First-principles data

Task: estimate the RPBE+D3 result for the (11-20) surface of In2PSb in R-3m (7.9 Å film) (remark: doubtful).
Answer: density of states within about 0.2 eV of the Fermi energy 0.483 states/eV per atom

Task: estimate the GGA-PBE result for the (100) surface of PdNiGe2 in Pmn21 (7.0 Å film).
Answer: density of states within about 0.2 eV of the Fermi energy 0.459 states/eV per atom

Q: What does GGA-PBE give for orthorhombic Ba2BiSb2(001) in Immm, no. 71 (5.0 Å thick film)?
A: The density of states within about 0.2 eV of the Fermi energy is 0.713 states/eV per atom.

Task: estimate the WC result for the (111) surface of RhAl3 in Pm-3m (8.9 Å film).
Answer: density of states within about 0.2 eV of the Fermi energy 0.397 states/eV per atom